{"formula": "CdCo3O4", "sg": "Pm-3m", "xc": "revPBE", "remark": "not the ground state", "formation energy [eV/atom]": -0.58}